Computed values

## S substituting for Ni at the (101) twin boundary in MnP-type NiSi, substituting on the most compressed Ni site, one solute atom per 1.01 nm²
r2SCAN results
remark: not checked against measurements
segregation energy from substitutional solution in the NiSi bulk (negative when the solute is bound): -1.48 eV